Calculated properties

Crystal & Space group & System & Method & Result \\
\hline
triclinic Co1 Ni1 O5 Sn1 & P-1 & - & r2SCAN+U+rVV10 & crystal density 5.23 g cm⁻³; E$_{hull}$ (compound itself excluded from the hull) 292 meV atom⁻¹ \\
Ti6VO12 & P1 & (111) surface & r²SCAN & E$_{vac}$ − E$_F$ 4.1 eV \\